How well do first-principles methods describe Dy3Ni13B2 (P6/mmm)?

Lattice constant c. Calculations give 10.88 Å with DFT (PBE). Experiment gives 10.906 Å (298 K).

Lattice constant a. Calculations give 4.93 Å with DFT (PBE). Measurements give 4.922 Å (298 K) and 4.949 Å (298 K).